First-principles data

crystal  system  method  remark  result
metathesis reaction MoOF4 + Al(C2H5)3 → MoO(C2H5)F3 + Al(C2H5)2F in the gas phase  -  PW6B95-D3(BJ)//ωB97X-D3(BJ)  not checked against measurements  singlet TS enthalpy at 298 K with respect to the isolated reactants (step 2 of 2) -70.7 kJ/mol
gas-phase protolysis SiH(N(CH3)2)3 + HBr → SiHBr(N(CH3)2)2 + HN(CH3)2  -  PW6B95-D3(BJ)//ωB97X-D3(BJ)  the same calculation in ωB97M-V missed its lab check on activation energies  singlet TS enthalpy at 298 K with respect to the isolated reactants (step 2 of 2) -23.2 kJ/mol
the gas-phase ligand exchange Ir(cod)Cp + AlH3 → IrH(cod) + AlH2Cp  cod: 1,5-cyclooctadiene  r2SCAN-D4//ωB97X-D3(BJ)  not checked against measurements; one step's saddle wasn't found in DFT  singlet TS enthalpy at 298 K with respect to the isolated reactants (step 1 of 2) 9.0 kJ/mol
homogeneous gas reaction HfI4 + SiCl3 → HfI3 + SiCl3I (abstraction route)  -  PBE0-D3(BJ)//ωB97X-D3(BJ)  the same calculation in ωB97M-V missed its lab check on activation energies; the saddle lies below the separated products; part of the path wasn't followed, so the barrier may be higher; strong spin-orbit coupling is left out  transition-state enthalpy at 298 K (relative to the separated reactants, doublet path) 8.9 kJ/mol